Calculated properties

r²SCAN on r²SCAN+rVV10 geometries predicts that a surface Al atom (bonded to 7 Al, and to F of the adsorbate; 0.1 Å above the adsorbate-free surface's top heavy atom) beside reacted ClF3 (split into Cl (on Al) and 3 × F (on Al)) on adsorbate-free Al(111) (coverage 0.91 per nm²) (remark: other products may be lower) has a Bader charge of Al (ground state) of 0.62 e and a Bader charge of Al (with the core hole, counting its charge) of -0.43 e.
r2SCAN meta-GGA gives B on Al's site next to Sc on Al's site in wurtzite AlN (space group P63mc) (charge 0) a Bader charge of Al (one atom 3.4 Å from the defect's centre) of 2.39 e, a Bader charge of N (one atom 3.5 Å from the defect's centre) of -2.26 e, a Bader charge of Al (mean over 3 atoms 4.0 Å from the defect's centre) of 2.40 e and a Bader charge of Al (one atom 5.2 Å from the defect's centre) of 2.40 e.